Simulation summary

According to DFT (PBEsol), Ru3Nb [I4/mmm] has a phonon-limited resistivity at 300 K of 16 μΩ cm.

At the DFT (PBEsol) level, PtSrAs [P6_3/mmc] shows a phonon-limited resistivity at 300 K of 52 μΩ cm.

According to DFT (r2SCAN), AuLaSi [Pmma] has a phonon-limited resistivity at 300 K of 48 μΩ cm.

At the DFT (r2SCAN) level, Zn3GaHf2 [R-3m] shows a phonon-limited resistivity at 300 K of 27 μΩ cm.

At the DFT (PBEsol) level, TiTaN [P4/mmm] shows a phonon-limited resistivity at 300 K of 18 μΩ cm.

At the DFT (r2SCAN) level, Cu2IrTa [I4/mmm] shows a phonon-limited resistivity at 300 K of 31 μΩ cm.

At the DFT (r2SCAN) level, TiZrNSe [R3m] (on the lattice of ZrTiCSe) shows a phonon-limited resistivity at 300 K of 46 μΩ cm.

According to DFT (r2SCAN), Zn2AuYGe [I4mm] has a phonon-limited resistivity at 300 K of 22 μΩ cm.

According to DFT (r2SCAN), Ag5Rb [P6/mmm] has a phonon-limited resistivity at 300 K of 9 μΩ cm.

According to DFT (PBEsol), Ga6RhLa [P4/mmm] has a phonon-limited resistivity at 300 K of 20 μΩ cm.

According to DFT (r2SCAN), Rh2Ni [Immm] has a phonon-limited resistivity at 300 K of 13 μΩ cm.

According to DFT (PBEsol), SrCd2Ge2 [I4/mmm] (remark: doubtful) has a phonon-limited resistivity at 300 K of 47 μΩ cm.